When orthorhombic YFeScCrN₄ [Cmmm] is calculated with r2SCAN, the formation energy is -1.24 eV atom⁻¹.
When tetragonal Fe₇Co₃Al₁₀ [P4/mmm] is calculated with r2SCAN, the formation energy is -0.32 eV atom⁻¹.
When an orthorhombic LaMoO₃(121) slab [Pnma] is calculated with r2SCAN+U, the ionization energy is 4.31 eV.
When ZrPd2 [I4/mmm] is calculated with r2SCAN, the magnetic moment is 0.00 Bohr magnetons per atom.
We ran r2SCAN+rVV10 on monoclinic RhInSb₂ [C2/c] and found that its magnetic moment is 0.00 Bohr magnetons per atom.
We ran r2SCAN on tetragonal Ba₂Sr₂MnFeWSbO₁₂ [P4₂] and found that its magnetic moment is 0.00 Bohr magnetons per atom.
We ran r2SCAN+rVV10 on monoclinic SbAs₃ [C2/m] and found that its average volume per atom is 25.5 A^3/atom.
We ran r2SCAN on cubic Ni₄Co₄RhS₈ [F4̄3m] and found that its bulk modulus B_0 is 91 GPa.
When orthorhombic Sr₄CoPd₃ [Amm2] is calculated with r2SCAN, the magnetic moment is 0.23 Bohr magnetons per atom.
When triclinic Li₄CrNbW₂O₁₂ [P1] is calculated with r2SCAN+U, the magnetic moment is 0.00 Bohr magnetons per atom.
When rhombohedral AlCr₂TiN₄ [R3̄m] is calculated with r2SCAN, the calculated electronic band gap is 0.00 eV.
When a rhombohedral Mo₂MnIr₉(101̄1) slab [R3̄m] is calculated with r2SCAN+rVV10, the surface energy per unit area is 3.36 J m-2.
When tetragonal ZrTa₂Zn [P4/mmm] is calculated with r2SCAN, the density ρ is 11.82 g/cm^3, the formation energy ΔE_cp relative to the most competing phases is 125 meV per atom, the cohesive energy E_c is 5.81 eV atom⁻¹ and the total DOS at the Fermi energy is 0.90 per eV per atom.
We ran r2SCAN+U on rhombohedral FeInO₃ [R3m] and found that its modulus of rigidity (G) is 72 GPa and its Young's modulus is 191 GPa.
When VCu2Zn [P4/mmm] is calculated with r2SCAN, the density ρ is 8.01 g/cm^3, the formation energy ΔE_cp relative to the most competing phases is 10 meV per atom, the cohesive energy E_c is 3.54 eV atom⁻¹ and the total DOS at the Fermi energy is 0.41 per eV per atom.
We ran r2SCAN on a hexagonal Ti₃N(112̄1) slab [P6₃22] and found that its surface energy per unit area is 2.30 J m-2.